r2SCAN+rVV10 run on KTl8ScTe6 in I4/m, no. 87 finished: energy of formation = -0.62 eV/atom
r²SCAN run on TaPdGa in F-43m, no. 216 finished: density = 11.09 g/cm³, cohesive energy = 5.22 eV/atom
r²SCAN run on Ca2Mg3CdNiS7 in R3m finished: energy of formation = -1.53 eV/atom
r2SCAN+rVV10 run on Nb2SeS2 in P2_1/c, no. 14 finished: net moment = 0.00 μB/atom